{"compound": "1T-titanium(IV) selenide", "system": "Si(Se) defect, substitution level 1/18", "method": "MS-PBEl", "N(E) within ~0.4 eV of EF [states/eV per atom]": 0.334}
{"compound": "Nb2W6Mo3", "space_group": "C2/m", "method": "r2SCAN+SOC", "N(E) within ~0.4 eV of EF [states/eV per atom]": 0.449}
{"compound": "D019 WIr3", "space_group": "P63/mmc", "method": "HSE", "N(E) within ~0.4 eV of EF [states/eV per atom]": 0.440}
{"compound": "AgCuIn4", "space_group": "Fmmm", "system": "neutral V(Cu) defect, 24-atom host supercell", "method": "AM05", "N(E) within ~0.4 eV of EF [states/eV per atom]": 0.391}
{"compound": "fluorite-type PtSn2", "space_group": "Fm-3m", "system": "Ru(Pt) defect, substitution level 1/8", "method": "r²SCAN", "remark": "doubtful", "N(E) within ~0.4 eV of EF [states/eV per atom]": 0.283}
{"compound": "ScPdAuAg", "space_group": "I-4m2", "system": "neutral H(i) defect, 32-atom host supercell", "method": "optB88-vdW", "N(E) within ~0.4 eV of EF [states/eV per atom]": 0.368}
{"compound": "WOBr2I2", "space_group": "C2/m", "system": "Te(Br) defect, substitution level 1/10", "method": "r²SCAN", "N(E) within ~0.4 eV of EF [states/eV per atom]": 0.302}
{"compound": "Ni5SnGe", "space_group": "P4/mmm", "method": "N12", "remark": "doubtful: the average over energy may be far from the value at the Fermi level itself, and can even change the other way", "N(E) within ~0.4 eV of EF [states/eV per atom]": 0.415}
{"compound": "Ti2Rh5Si", "space_group": "Pbam", "method": "r²SCAN", "N(E) within ~0.4 eV of EF [states/eV per atom]": 0.386}
{"compound": "Sc5Co2As", "space_group": "Fmmm", "system": "neutral Co vacancy, 32-atom cell", "method": "HSEsol", "N(E) within ~0.4 eV of EF [states/eV per atom]": 0.635}
{"compound": "Co3Si", "space_group": "Pm-3m", "system": "neutral Co vacancy, 32-atom cell", "method": "GGA-PBEsol", "N(E) within ~0.4 eV of EF [states/eV per atom]": 1.419, "spin polarisation in the vicinity of the Fermi level [%]": -36.72, "total magnetization of the cell [μ_B]": 15.41, "maximum site-projected spin moment [μ_B]": 1.080}
{"compound": "MgRuCoGe", "space_group": "F-43m", "method": "GGA-PBEsol", "N(E) within ~0.4 eV of EF [states/eV per atom]": 0.735}